Computed values

At the DFT-PBEsol level, the band of the scissor of SiH2 bonded to I and O (one mode per cell) at the reacting site before the step O-SiH2I* + H2O → O-SiH2(OH)* + HI (earlier: SiH2I2 binds at O-H and loses I as HI) on α-cristobalite SiO2(101) surface with 4.9 single silanol groups per nm² (A_cell = 1.6 nm²) (remark: not checked against measurements) shows an absolute IR intensity A per cell (E-field perpendicular to the surface) of 2.7 km/mol. According to DFT-PBEsol, the band of the Si-H stretch of SiH bonded to three Si (2 modes per cell) at the reacting site after the step PH3(g) → PH2* + H* (at two bonded surface atoms (bare Ge and bare Ge)) on Si(110) covered with hydrogen except at the reacting site (A_cell = 1.3 nm²) (remark: not checked against measurements; the product may have lower forms) has an absolute IR intensity A per cell (E-field perpendicular to the surface) of 15 km/mol.